Simulation summary

formula & symmetry & case & functional & remark & result \\
\hline
a Si dangling bond (backed by two Si and one O) near the interface of Al2O3 on Si(001) & - & 0.6 Å into the Si from interface 1, the upper (001) face of Si against Al2O3, total charge 0, reaction: Si• + H2O → Si-OH + H & HISS & one path at one site in one model; the released atom ends up bonded, not free; an end point may not be fully relaxed; more than one step, with one saddle converged; not checked against measurements & back-reaction barrier, Eb,rev 0.95 eV \\
free-standing (101) slab of tetragonal (P42/nmc) HfO2 with 6 cation layers & - & indexed on a 3.6 × 3.6 × 5.2 Å cell, bare, doped with 1 La for Hf and 1 interstitial H per 45 Å² cell, dopants in the second cation layer & LDA on r²SCAN+rVV10 geometries & the same calculation in r2SCAN+rVV10 missed its lab check; the doped film is only metastable; the doped film is only metastable with the dopants in the middle & energy of segregation from the slab's innermost layers (negative when energetically favourable) -0.844 eV per La \\
second intermediate in the aqueous cleavage of the Si-Cl bond of SiCl3-Cl by water (helped by HF) & - & 3 further explicit waters, etchant at 1 mol/L, associative path; at this point: adduct & ωB97M-V/SMD//B3LYP-D4 & - & Si-Cl Wiberg bond order (bond to the leaving group) 0.64; intrinsic atomic orbital (IAO) charge on the Si center 1.35 e; IAO-derived partial atomic charge on the Cl being displaced -0.51 e \\
reaction Ni(iPr-amd)2* → Ni(CH3CH(CH2)NC(CH3)NCH(CH3)CH3)(iPr-amd)* + H* on Al/Ni-terminated NiAl(110) precovered with 0.6 iPr-amd per nm² & - & 1.64 nm² cell, iPr-amd: N,N'-diisopropylacetamidinate & optB88-vdW//rev-vdW-DF2 & the same calculation in rev-vdW-DF2 missed its lab check on clean surfaces' barriers; the clean surface was searched harder than the layer & change in transition-state energy from the clean surface, with both energies relative to the gas 0.30 eV \\
gas-phase reaction [Ga(vinyl)Cl2]2 → 2 Ga(vinyl)Cl2 & - & - & CCSD(T)//PBE0-D3(BJ) & not checked against measurements & heat of dissociation at 298 K 91.4 kJ/mol \\
shorted metal-ferroelectric-metal structure of Pca2_1 Hf0.5Zr0.5O2(111) with Ru(0001) as top and bottom electrodes & - & 6 cation planes thick, ordered alloy, at +2% biaxial strain, hcp Ru strained to fit the film, abrupt single-domain model, polarization counted from cubic fluorite & r²SCAN+rVV10 & this method missed its lab check; includes any change in the interface's bonding & n-type SBH difference between polarization states (away from minus toward the electrode) -0.18 eV; Φn(P away from electrode) − Φn(P toward electrode), scaled to a thick film -0.16 eV; effective electrode screening length (λ_eff) -0.026 Å \\
gas-phase dissociative ionization e⁻ + Ir(C5Me5) → Ir⁺ + C5Me5 + 2 e⁻ & - & - & ωB97M-V//ωB97X-D3(BJ) & not checked against measurements; a ground state's spin is unsure & thermochemical threshold at 0 K 11.83 eV \\
rutile SnO2 & P42/mnm & vacancy on O's site, charge +2, no free-carrier scattering, averaged over directions & r²SCAN + T-matrix and Boltzmann transport & this method missed its lab check on dopants that give free carriers; the defect's scattering is probably a little low; a lower structure may have been missed; this charge state may not be the stable one & κL at room temperature with 1 × 10¹⁷ defects/cm³ 47.1 W/(m K); lattice thermal conductivity (LTC) with 1 × 10^18 defects/cm^3 at room temperature 46.9 W/(m K); lattice thermal conductivity (LTC) with 1 × 10^19 defects/cm^3 at room temperature 45.0 W/(m K); phonon thermal conductivity at room temperature and a defect density of 1 × 10²⁰ cm⁻³ 33.9 W/(m K); phonon thermal conductivity at room temperature and a defect density of 1 × 10²¹ cm⁻³ 15.1 W/(m K) \\
β-Si3N4 & - & substitutional Be impurity at the Si site & DD-RSH-CAM & - & nearest-neighbour Be–N distance, charge state 0 1.70 Å; off-centre displacement of the Be atom at charge 0 0.08 Å; nearest-neighbour Be–N distance, charge state -1 1.72 Å; off-centre displacement of the Be atom at charge -1 0.09 Å; nearest-neighbour Be–N distance, charge state -2 1.74 Å; off-centre displacement of the Be atom at charge -2 0.00 Å \\
reaction SiClOC(CH3)(CHC(CH3)(O))* → acac* + SiCl* on Sc/Si-terminated ScSi(010) (axes c < a < b) & - & acac: acetylacetonate & harmonic transition-state theory on RPBE//rev-vdW-DF2 & the program warned about an electronic state; a bond is so stretched that an adsorbate may be little more than its pieces; the path may rise further; only an estimate, as no saddle converged; further bonds break past the saddle & log10 of the site-normalized backward rate constant in s⁻¹ at unit coverages, 300 °C 4.3 \\
SiH3OH(ads) on Mo3Si(110) with Si termination & - & - & optB88-vdW//rev-vdW-DF2 & the same calculation in rev-vdW-DF2 missed its lab check & ΔE_ads (negative for stable adsorption) -1.44 eV; formation energy taking H2O(g), SiH4(g) and H2(g) as reference states -2.12 eV \\
gas-phase dissociative electron attachment e⁻ + ZrCpBr3 → ZrCpBr2⁻ + Br & - & - & PBE0-D3(BJ)//ωB97X-D3(BJ) & not checked against measurements; a ground state's spin is unsure & thermochemical threshold at 0 K 2.88 eV \\
wurtzite Ga0.75Sc0.25N with In on 8.33% of the cation sites & - & stress-free, one quasi-random Ga32Sc12In4N48 cell & LDA & not checked against measurements & static dielectric constant perpendicular to c at fixed strain 10.85; static relative permittivity εr along c at constant strain 13.03 \\
zinc blende GaAs & F-43m & Na interstitial defect, q = +1 & HSE06 (partly with r²SCAN force constants) + T-matrix & not checked against measurements; the defect's scattering is probably a little low; a weak resonance can come from the cell's size & resonance frequency for phonon scattering 3.7 THz \\
interstitial H atom in the vicinity of the a-Al2O3/a-In3GaZn2O8 interface & - & distance to interface 1 = 3.2 Å, in a-Al2O3, CN(O) = 1 at q = +1, CN(Al) = 3 at q = -1 & HSE & one site in one model; one charge is only metastable; this method missed its lab check & defect level (+1/-1) above EV of a-Al2O3 3.79 eV; CTL (+1/-1) depth below the a-Al2O3 CBM 1.64 eV \\
InGaZnO4 & P2/m & substitutional Hg impurity at the Ga site, Ga and Zn ordered in rows, charge 0, spin 1/2, about Cs symmetry, nucleus: O with 2 Zn at 1.94 Å, 1 Ga at 2.02 Å and 1 Hg at 2.20 Å, 2.72 Å from the atom with the most spin & r²SCAN on HSE06 geometries & in a test radical the isotropic part was over 25% off the all-electron value & ¹⁷O isotropic hyperfine coupling constant -22.3 MHz; ¹⁷O axial hyperfine parameter b with A∥ = a + 2b -21.1 MHz \\